Compound & Space group & System & Method & Remark & Result \\
\hline
Zr3Ir2RhAl3 & P-62m & - & MACE-MPA-0 (machine-learned potential) & - & ΔH_f -0.9 eV atom⁻¹ \\
LaH₂Cl & #166 & - & PET-OMat-S+D3(BJ) (machine-learned potential) & - & compression modulus 36 GPa \\
ScCoCuIn & F-43m & - & PBEsol+DMFT & - & largest persistent d-electron local moment in the paramagnet 0.863 μB; largest instantaneous d-shell magnetic moment 1.553 μB \\
NbW₂S₃Se₃ & #156 & Sb substituting for Nb, substitution level 1/4 & r2SCAN+rVV10 & - & DOS near E_F (about ±0.4 eV) 0.152 states/eV per atom \\
BaBi₂O₆ & #162 & (11-20) surface plane, 5.6-Å-thick slab & DFT (LDA) & - & CBM depth below vacuum 6.5 eV \\
V₂O₅ & #9 & neutral O-site vacancy (site 4 of 5), in the vanadium-rich limit, using a cell of 28 atoms & DFT (r2SCAN) & - & formation energy E_f -0.4 eV \\
Mg4NiO5 & C2/m & (100) surface, 17.1 Å film & SevenNet-l3i5+D3(BJ) (machine-learned potential) & - & surface energy 3.4 J m⁻² \\
ThTlTe₂Br & #11 & (010) surface plane, 6.7-Å-thick slab & DFT (r2SCAN) & - & surface energy 0.4 J m⁻² \\
Cs₂ThI₆ & #225 & - & hybrid DFT (HSE06) & - & computed bandgap energy 4.0 eV \\
BaGe₂As₂ & #105 & Te substituting for As, substitution level 1/16 & DFT-PBEsol & - & ΔE_sub 0.1 eV \\
stannite Cu2HgSiTe4 & I-42m & Ag substituting for Hg, 1 in 5 & DFT-PBEsol & doubtful & ΔE_sub 0.1 eV \\
Sr₂CN₂F₂ & #164 & (11-20) surface plane, 10.0-Å-thick slab & DFT (r2SCAN) & - & surface energy 0.6 J m⁻² \\
H₆CoN₂Cl₂ & #74 & neutral N antisite on the Cl site, 44-atom supercell & DFT-PBEsol & - & net spin magnetization integrated over the cell 4.001 μB; largest on-site spin moment 0.959 μB \\
CdZn₃Se₂Te₂ & #38 & As substituting for Te (next to 2 Cd and 2 Zn), substitution level 1/8 & DFT (r2SCAN) & - & lattice parameter a 4.149 Å; lattice constant b 8.520 Å; unit-cell parameter c 12.06 Å; mean dopant-site bond length (CN = 4) 2.487 Å; change in average atomic volume -1.692 % \\
Mg₄Pt₅Al & #123 & Ga substituting for Al, substitution level 1/4 & DFT (r2SCAN) & - & DOS near E_F (about ±0.4 eV) 0.232 states/eV per atom \\
Ag₈Cu & #148 & (0001) surface plane, 13.8-Å-thick slab & HISS & - & computed bandgap energy 0.0 eV \\